First-principles data

1. F₇NaY₂ [R-3m, no. 166]: DFT (r2SCAN) V/N 14.1 A^3/atom